{"formula": "diamond-cubic Ge", "case": "vacancy paired with substitutional carbon, at the measured lattice, charge -1, spin 1/2, about Cs symmetry, nucleus: Ge with 4 Ge at 2.44 to 2.48 Å, 3.55 Å from the atom with the most spin, mean of 2 alike", "xc": "HSE06 hybrid DFT", "remark": "sensitive to the k-mesh; rough, as it's sensitive to the k-mesh; the isotropic part lacks core polarization", "isotropic ⁷³Ge hyperfine constant [MHz]": -14.8, "anisotropic ⁷³Ge hyperfine coupling constant b (A∥ = a + 2b) [MHz]": -2.89}